D019 GaTi3 [P63/mmc], +1.5% uniaxial strain along [11-20], other dimensions held by PET-MAD-S 1.6+D3(BJ) (machine-learned potential) => total energy per atom referenced to zero strain 2.044 meV/atom, stress along the uniaxial loading direction (positive for tension) 2.745 GPa
orthorhombic Fe-Pt-Pd-Ni compound FePtPdNi [Pmmm], -1.2% biaxial strain in the (001) plane by MACE-MPA-0 (machine-learned potential) => total energy per atom referenced to zero strain 3.214 meV/atom, mean in-plane stress σ∥ (positive = tensile) -3.280 GPa
Ga2AlP3 [I-4m2], -1.6% biaxial strain in the (001) plane by GFN1-xTB (tight binding) => total energy per atom referenced to zero strain 3.854 meV/atom, mean in-plane stress σ∥ (positive = tensile) -1.788 GPa
monoclinic copper tin sulfide Cu2SnS3 [Cm], +2% uniaxial strain along [100] by SevenNet-l3i5 (machine-learned potential) => total energy per atom referenced to zero strain 1.386 meV/atom, stress along the uniaxial loading direction (positive for tension) 1.091 GPa
chalcopyrite AgGaS2 [I-42d], +2% biaxial strain in the (001) plane by LDA => total energy per atom referenced to zero strain 3.419 meV/atom, mean in-plane stress σ∥ (positive = tensile) 1.364 GPa
orthorhombic V-Mn compound V3Mn [Cmmm], +2.4% uniaxial strain along [001] by PET-OMAD-S (machine-learned potential) => total energy per atom referenced to zero strain 2.594 meV/atom, stress along the uniaxial loading direction (positive for tension) 2.983 GPa
rutile GeO2 [P42/mnm], +6.75% shear strain between [100] and [001] by rigid-ion Morse (force field) => total energy per atom referenced to zero strain 22.60 meV/atom, shear stress component 11.36 GPa
monoclinic ordered Sc0.625Al0.375N [Pm], -0.8% biaxial strain in the (001) plane by PET-OMat-S (machine-learned potential) => total energy per atom referenced to zero strain 2.105 meV/atom, mean in-plane stress σ∥ (positive = tensile) -4.109 GPa
trigonal ordered AlP0.5As0.5 [P3m1], -0.8% uniaxial strain along [0001] by SevenNet-l3i5 (machine-learned potential) => total energy per atom referenced to zero strain 0.520 meV/atom, stress along the uniaxial loading direction (positive for tension) -0.959 GPa
PdPtS2Se2, nanosheet, +2.25% uniaxial strain along a shortest lattice vector by PET-OMAD-S+D3(BJ) (machine-learned potential) => total energy per atom referenced to zero strain 4.615 meV/atom, 2D uniaxial stress σ (positive in tension) 1.278 N/m
tetragonal strontium lead titanium oxide SrPbTi2O6 [P4/mmm], +1.5% biaxial strain in the (001) plane, other dimensions held by r²SCAN => total energy per atom referenced to zero strain 6.769 meV/atom, mean in-plane stress σ∥ (positive = tensile) 6.205 GPa
orthorhombic tantalum niobium oxide TaNbO5 [Pmn21], +3% uniaxial strain along [001], other dimensions held by r²SCAN => total energy per atom referenced to zero strain 12.10 meV/atom, stress along the uniaxial loading direction (positive for tension) 9.453 GPa
orthorhombic Au-Pd-Cu-Sn compound Au3PdCu4Sn4 [Amm2], -2.25% uniaxial strain along [100] by rSCAN (remark: doubtful) => total energy per atom referenced to zero strain 4.398 meV/atom
vacancy-ordered double perovskite Cs2I6Sn, -2% biaxial strain in the (001) plane by WC => total energy per atom referenced to zero strain 2.220 meV/atom, mean in-plane stress σ∥ (positive = tensile) -0.534 GPa
monoclinic aluminum tin tungsten oxide Al2SnWO8 [Cm], +1.12% shear strain between [100] and [010] by GGA-PBE => total energy per atom referenced to zero strain 0.270 meV/atom, shear stress component 0.632 GPa
Sb4S3Te3 [C2/m], +1% biaxial strain in the (001) plane by PBE+D3(BJ) => total energy per atom referenced to zero strain 1.045 meV/atom, mean in-plane stress σ∥ (positive = tensile) 0.607 GPa